Computed values

Formula & System & Method & Remark & ¹⁷O quadrupolar coupling constant C_Q [MHz] \\
\hline
a-InGaZnO$_{4}$ at a low density of 5.24 g/cm³ & O atom (bonded to 1 In, 1 Ga and 1 Zn; 3.18 Å from the defect) at interstitial H (charge -1; as a hydroxyl; nearest metals In at 2.6 Å, In at 2.6 Å, Ga at 2.7 Å, Ga at 2.8 Å and In at 2.8 Å) & LAK on r2SCAN geometries & such values missed their lab check; a learned potential made the glass; metals trap two of the electrons, and in HSE06 such forms are almost never as stable as charge +1 & 4.59 \\